First-principles data

At the r2SCAN+rVV10 level, the band of the antisymmetric deformation of CH3 bonded to O (2 modes per cell) at the reacting site after the step O-H* + SiMe3(OMe) → O-SiMe2(OMe)* + CH4 on α-cristobalite SiO<sub>2</sub>(101) with a single-silanol density of 4.9 nm⁻² (1.6 nm² surface cell) (remark: such values missed their lab check in r2SCAN+rVV10; the product may have lower forms) shows a harmonic wavenumber of the band's lowest mode of 1488 cm-1 and a harmonic wavenumber of the band's highest mode of 1492 cm-1.